Calculated properties

GeSi$_7$ in P1, Ge$_{\mathrm{Si}}^{0}$ center (site 5 of 14), 32-atom cell; DFT (PBEsol); average displacement of first-nearest-neighbor atoms away from the defect site 0.037 Å; maximum atomic displacement in the host lattice 0.040 Å
Pt$_7$ZnSi$_2$ in I4/mmm, Zn$_{\mathrm{Pt}}^{0}$ center (12-fold site), 30-atom cell; DFT (r2SCAN); density of states within about 0.4 eV of the Fermi energy 0.336 states/eV per atom
ScZrZn2 in Cmcm; PET-OMAD-S (machine-learned potential); bulk modulus B$_0$ 93 GPa
Ba$_3$Au$_2$In$_7$ in R-3m, Ga$_{\mathrm{Au}}$ center, 25% Ga; DFT (r2SCAN); cell length a 6.395 Å; c-axis lattice parameter 28.94 Å; average distance from the dopant site to its 6 nearest neighbors 2.889 Å; atomic volume change ΔΩ/Ω$_0$ 0.453 %
Pt$_3$Si in I4/mcm; PET-OMat-S (machine-learned potential); mean atomic volume 15.0 Å³/atom
Sc6TeO12 in R-3, Ti substituting for Sc, 1 in 12; DFT (PBEsol) (remark: doubtful: the cell isn't fully relaxed); substitution energy 1.77 eV
(1 1 0)-oriented Ba$_2$Ti$_3$Se$_8$ surface in C2/m, 13.2 Å film; hybrid DFT (HSE06); calculated lowest direct bandgap 1.676 eV
Sr4Ag in R-3m, Au substituting for Ag, 1 in 7; hybrid DFT (HSE06); density of states within about 0.4 eV of the Fermi energy 0.893 states/eV per atom